Calculated properties

Q: What does DFT (PBEsol) give for the (100) surface plane of CN₂Ti₃ [C2/m] (4.5 Å film)?
A: The density of states within about 0.2 eV of the Fermi energy is 0.458 states/eV per atom.

Task: estimate the r2SCAN meta-GGA result for As₃Ga₄In₂P₃ [P1].
Answer: atomic volume 23.2 Å3/atom

Task: estimate the r2SCAN+D3(BJ) result for the (101̄0) surface plane of ordered Sn₀.₅Ge₀.₅ [P6₃mc] (11.2 Å film, hydrogen-capped).
Answer: IP 4.50 eV

Task: estimate the r2SCAN+rVV10 result for a Pb_Sb center in Ge₂SbScTe₅ [P3m1] (1 in 4).
Answer: calculated maximum gap around the Fermi energy 0.428 eV and calculated energy gap between occupied and unoccupied states 0.000 eV